- low-density a-SiO2, one Ar atom, TS geometry at one supercell's bottleneck, ringed by 10 Si and 10 O atoms and centred 2.87 Å from the nearest atom of the empty host, with a closest Ar–O contact of 2.97 Å: r²SCAN+rVV10 (remark: the glass is a bond-switching model; the top is approximate, as no saddle converged) Bader charge of Ar 0.00 e, largest displacement of an atom of the glass 0.10 Å, strain energy of the glass 0.02 eV
- amorphous-phase Nb2O5, one Ar atom, solute at rest in its lowest-energy site in one amorphous cell, centred 2.89 Å from the nearest atom of the solute-free host, minimum solute–host separation r(Ar–O) = 2.95 Å: r²SCAN+rVV10 (remark: a learned potential made the glass) Bader charge of Ar 0.00 e, largest displacement of an atom of the glass 0.07 Å, strain energy of the glass 0.02 eV
- hydrogenated amorphous silicon carbide (a-SiC:H, 42 at.% H, Si40C44H60 cell), one Ar atom, solute at rest in its lowest-energy site in one amorphous cell, centred 2.14 Å from the nearest atom of the solute-free host, minimum solute–host separation r(Ar–H) = 2.22 Å: r²SCAN+rVV10 (remark: the glass is a bond-switching model) Bader charge of Ar -0.02 e, largest displacement of an atom of the glass 0.24 Å, strain energy of the glass 0.12 eV
- amorphous SiOₓ with x = 1.75 (modelled as Si40O70), one Ar atom, at one cell's bottleneck, in a ring of 7 Si and 7 O atoms, centred 1.89 Å from the nearest atom of the undisturbed glass, closest contact Ar to O 2.57 Å, at the transition state: r²SCAN+rVV10 (remark: the glass is a bond-switching model) Bader charge of Ar -0.01 e, largest displacement of an atom of the glass 0.71 Å, strain energy of the glass 0.89 eV
- amorphous HfSiO4, one Ar atom, at one cell's bottleneck, in a ring of 3 Hf, 4 Si and 7 O atoms, centred 1.96 Å from the nearest atom of the undisturbed glass, closest contact Ar to O 2.47 Å, at the transition state: r²SCAN+rVV10 (remark: a learned potential made the glass; bonds of the glass change) Bader charge of Ar -0.01 e, largest displacement of an atom of the glass 0.81 Å, strain energy of the glass 1.11 eV
- amorphous-phase Al2O3, one Ar atom, solute at rest in its lowest-energy site in one amorphous cell, centred 2.48 Å from the nearest atom of the solute-free host, minimum solute–host separation r(Ar–O) = 2.66 Å: r²SCAN+rVV10 (remark: a learned potential made the glass; bonds of the glass change; counted from a lower form of the glass) Bader charge of Ar -0.05 e, largest displacement of an atom of the glass 1.36 Å, strain energy of the glass 0.26 eV
- a-Si:H (10% H, H12Si108 cell), one Ar atom, TS geometry, diffusion bottleneck of a single cell, 11-atom Si ring, center 0.77 Å from the nearest atom of the guest-free host, shortest contact d(Ar–H) = 2.27 Å: r²SCAN+rVV10 (remark: a learned potential made the glass) Bader charge of Ar -0.08 e, largest displacement of an atom of the glass 1.54 Å, strain energy of the glass 1.49 eV
- amorphous SiBCN containing 8 atomic percent hydrogen (modeled as Si28B24N54C8H10), one Ar atom, at one cell's bottleneck, in a ring of 3 Si, 4 B, 1 C and 6 N atoms, centred 1.37 Å from the nearest atom of the undisturbed glass, closest contact Ar to H 2.17 Å, at the transition state: r²SCAN+rVV10 (remark: the glass is a bond-switching model) Bader charge of Ar -0.03 e, largest displacement of an atom of the glass 0.80 Å, strain energy of the glass 0.88 eV
- bridged organosilica glass (SiCOH) with 25% CH2 and 75% O bridges (simulated as Si32C16O48H32), one Ar atom, TS, one cell's bottleneck, 8 Si/3 C/5 O ring, center 1.76 Å from nearest pristine-glass atom, min. contact 2.32 Å (Ar–H): r²SCAN+rVV10 (remark: the glass is a bond-switching model) Bader charge of Ar -0.01 e, largest displacement of an atom of the glass 0.85 Å, strain energy of the glass 0.31 eV
- nickel monoaluminide (NiAl) [Pm-3m, no. 221], Ar bound to the Ni vacancy, Ar coordination: 8 Al + 6 Ni: r2SCAN meta-GGA Bader charge of Ar -0.44 e, Bader volume of Ar 15.4 Å³
- amorphous TiO2, one Ar atom, at one cell's bottleneck, in a ring of 5 Ti and 5 O atoms, centred 1.36 Å from the nearest atom of the undisturbed glass, closest contact Ar to O 2.40 Å, at the transition state: r²SCAN+rVV10 (remark: a learned potential made the glass) Bader charge of Ar -0.03 e, largest displacement of an atom of the glass 1.34 Å, strain energy of the glass 1.86 eV
- silicon oxycarbide (amorphous, 9 at% C, 0 at% H, model formula Si42C10O64), one Ar atom, at the saddle point of the bottleneck found in one amorphous cell, encircled by 10 Si, 1 C and 9 O atoms, centered 2.33 Å from the closest unperturbed network atom, Ar and O making the closest contact at 2.57 Å: r²SCAN+rVV10 (remark: the glass is a bond-switching model) Bader charge of Ar 0.01 e, largest displacement of an atom of the glass 0.26 Å, strain energy of the glass 0.32 eV
- amorphous Si3N4, one Ar atom, at one cell's bottleneck, in a ring of 5 Si and 5 N atoms, centred 2.03 Å from the nearest atom of the undisturbed glass, closest contact Ar to Si 2.40 Å, at the transition state: r²SCAN+rVV10 (remark: a learned potential made the glass; bonds of the glass change) Bader charge of Ar -0.12 e, largest displacement of an atom of the glass 0.65 Å, strain energy of the glass 2.66 eV
- copper (Cu) [Fm-3m, no. 225], interstitial argon (Ar_i) diffusion, at rest Ar takes a site of Cu and pushes that atom out, at the highest saddle for diffusion in three dimensions, Ar next to 7 Cu: r2SCAN meta-GGA Bader charge of Ar -0.18 e, Bader volume of Ar 13.2 Å³
- borosilicate glass with an atomic ratio B:Si = 4:15 (modeled as Si30B8O72), one Ar atom, solute at rest in its lowest-energy site in one amorphous cell, centred 3.39 Å from the nearest atom of the solute-free host, minimum solute–host separation r(Ar–O) = 3.41 Å: r²SCAN+rVV10 (remark: the glass is a bond-switching model) Bader charge of Ar 0.00 e, largest displacement of an atom of the glass 0.02 Å, strain energy of the glass 0.00 eV
- elemental silicon (Si) [Fd-3m, no. 227], interstitial argon at a coherent (111) twin boundary, net charge 0 e: r²SCAN (VASP) Bader charge of Ar (on the lowest site in the fault) -0.2 e, shortest Ar-Si distance (on the lowest site in the fault) 2.663 Å, Bader charge of Ar (far from the fault) -0.2 e, shortest Ar-Si distance (far from the fault) 2.544 Å, relaxation volume (far from the fault) 25.0 Å³
- organosilicate glass (SiCOH) with one methyl group to each Si (modelled as Si22C22O33H66), one Ar atom, at one cell's bottleneck, centred 1.81 Å from the nearest atom of the undisturbed glass, closest contact Ar to H 2.67 Å, at the transition state: r²SCAN+rVV10 (remark: the glass is a bond-switching model; the top is approximate, as no saddle converged) Bader charge of Ar -0.01 e, largest displacement of an atom of the glass 1.76 Å, strain energy of the glass 0.31 eV